formula & case & theory & remark & quadrupole coupling constant C_Q of ¹¹⁵In [MHz] \\
\hline
a-InGaO (In:Ga = 1:2) & In atom (bonded to 6 O; 3.86 Å from the defect) at an O vacancy (charge +2; the missing O was bonded to 1 In and 2 Ga; nearest metals Ga at 2.1 Å, In at 2.1 Å, Ga at 2.2 Å, Ga at 2.6 Å and Ga at 3.4 Å) & HSE06 on r2SCAN geometries & such values missed their lab check, which had only other elements; a learned potential made the glass; includes a lasting rearrangement of the glass & 112 \\